{"formula": "CuPd₂F₆ (copper palladium fluoride)", "sg": "#15", "xc": "r²SCAN+rVV10 shifted to the HSE06 gap", "refractive index at long wavelengths": 1.89, "electronic permittivity": 3.58, "refractive index at 589 nm": 2.01, "birefringence at long wavelengths": 0.186, "birefringence at 589 nm": 0.193, "Abbe number": 6.7}